DFT results

[transition-state theory on optB88-vdW//r²SCAN+rVV10] bare (110) face of tungsten, reaction MoOF4 → MoF4* + O* at a full inhibitor layer of aniline (bound by aniline → C6H6N* + ½ H2; 2.0 per nm²), 1.48 nm² periodic slab, gas held at 10 Pa (remark: not checked against measurements; with estimated vibrations): common logarithm of the net per-site reaction rate in s⁻¹ at 250 °C, competition from other reactions ignored = 4.2, common logarithm of the net per-site reaction rate in s⁻¹ at 400 °C, competition from other reactions ignored = 4.0, common logarithm of the net per-site reaction rate in s⁻¹ at 550 °C, competition from other reactions ignored = 3.7
[transition-state theory on rev-vdW-DF2//r²SCAN+rVV10] amorphous Al2O3 with 7.2 OH/nm², reaction O-H* + MoO2Cl2 → O-MoO2Cl* + HCl at a full inhibitor layer of butylamine (bound by BuNH2 + OH* → C4H10N* + H2O; 3.6 per nm²), less one molecule per cell,, 1.11 nm² periodic slab, gas held at 10 Pa (remark: not checked against measurements; an unconfirmed saddle; one patch of a glass that a learned potential made; the separated products may be too high; the slab has a lower form; with estimated vibrations): common logarithm of the net per-site reaction rate in s⁻¹ at 250 °C, competition from other reactions ignored = 3.0, common logarithm of the net per-site reaction rate in s⁻¹ at 400 °C, competition from other reactions ignored = 2.2, common logarithm of the net per-site reaction rate in s⁻¹ at 550 °C, competition from other reactions ignored = 1.7
[transition-state theory on HSE06-D3(BJ)//r²SCAN+rVV10] α-cristobalite SiO2(101) surface with 4.9 NH2 groups per nm², reaction BuSH → SBu* + H* (by S-H scission, opening one of the surface's Si-O bonds; BuSH = butanethiol), 1.63 nm² periodic slab, gas held at 10 Pa (remark: r2SCAN+rVV10 missed its lab check on sticking probabilities; the product can fall back, so it assumes a further step that takes 1 s; the slab has a lower form; the surface is metastable, as it has a lower form; with estimated vibrations): common logarithm of the net per-site reaction rate in s⁻¹ at 150 °C, competition from other reactions ignored = -28.8, common logarithm of the net per-site reaction rate in s⁻¹ at 250 °C, competition from other reactions ignored = -26.2, common logarithm of the net per-site reaction rate in s⁻¹ at 350 °C, competition from other reactions ignored = -24.5, common logarithm of the net per-site reaction rate in s⁻¹ at 450 °C, competition from other reactions ignored = -23.2
[transition-state theory on optB88-vdW//r²SCAN+rVV10] bare (0001) face of ruthenium, reaction [C4H9S]* + Ru(dmpd)2 → dmpd* + [C4H9S]Ru(dmpd) (Ru(dmpd)2 = bis(2,4-dimethylpentadienyl)ruthenium) at a full inhibitor layer of butanethiol (bound by BuSH → C4H9S* + ½ H2; 5.7 per nm²), 1.57 nm² periodic slab, gas held at 10 Pa (remark: not checked against measurements; a surface atom is drawn up, over an unknown barrier; an inhibitor lifts off the surface, over an unknown barrier; from a constrained structure, not a true saddle; the final products' energy is unknown; with estimated vibrations): common logarithm of the net per-site reaction rate in s⁻¹ at 150 °C, competition from other reactions ignored = -77.5, common logarithm of the net per-site reaction rate in s⁻¹ at 250 °C, competition from other reactions ignored = -63.2, common logarithm of the net per-site reaction rate in s⁻¹ at 350 °C, competition from other reactions ignored = -53.5